First-principles data

| Compound | Space group | System | Functional | Remark | Result |
|---|---|---|---|---|---|
| ThCr2Si2-type SrCo2Si2 | I4/mmm | +1% biaxial strain in the (001) plane | r2SCAN+rVV10 | - | density of states within about 0.2 eV of the Fermi level 0.395 states/eV per atom; energy relative to the unstrained cell 2.322 meV/atom; mean in-plane stress, positive in tension 2.181 GPa |
| Au2SeTe2 | No. 12 | - | optB88-vdW | - | density of states within about 0.2 eV of the Fermi level 0.520 states/eV per atom; shear modulus (Hill average) 24.87 GPa; Young's modulus (Hill average) 67.08 GPa; Poisson's ratio (Hill average) 0.348; longitudinal speed of sound in a polycrystal 3.319 km/s; transverse speed of sound in a polycrystal 1.601 km/s |
| Mg2Sc2Au3Zn | P-4m2 | - | SG4 | - | density of states within about 0.2 eV of the Fermi level 0.505 states/eV per atom |
| ordered TaMo0.5W0.5C | No. 156 | - | LDA | - | density of states within about 0.2 eV of the Fermi level 0.383 states/eV per atom |
| Ge2Hf6Ni | No. 189 | -0.5% [0001] uniaxial strain | r²SCAN | - | density of states within about 0.2 eV of the Fermi level 0.776 states/eV per atom; energy relative to the unstrained cell 0.186 meV/atom; uniaxial stress, positive in tension -0.535 GPa |
| GeTi5 | No. 65 | - | r2SCAN+SOC | - | density of states within about 0.2 eV of the Fermi level 0.945 states/eV per atom |
| CaGe2Si2 | No. 194 | - | WC | doubtful | density of states within about 0.2 eV of the Fermi level 0.299 states/eV per atom |
| Co2InY2 | No. 71 | - | r²SCAN | - | density of states within about 0.2 eV of the Fermi level 0.722 states/eV per atom; spin polarisation near the Fermi level -43.76 %; largest spin moment on one atom 1.620 μB |